Calculated properties

formula  system  functional  remark  mean E$_{ads}$ per F from HF(g) with release of ½ H$_2$(g), negative for exothermic adsorption [eV]
layer of atomic F on the (100) facet of Cu  F coverage of 5.1 atoms/nm²  r²SCAN+rVV10 on rescaled rev-vdW-DF2 geometries  the same calculation in rev-vdW-DF2 missed its lab check on pure metals  -0.57
a layer of atomic F on the Co/Si-terminated CoSi2(110) surface  4.9 F atoms/nm²  r²SCAN+rVV10 on rescaled rev-vdW-DF2 geometries  the same calculation in rev-vdW-DF2 missed its lab check on pure metals  -1.16
F(ads) layer on the stepped Ir(211) surface  F coverage of 9.6 atoms/nm²  BEEF-vdW on rescaled rev-vdW-DF2 geometries  the same calculation in rev-vdW-DF2 missed its lab check on pure metals  0.10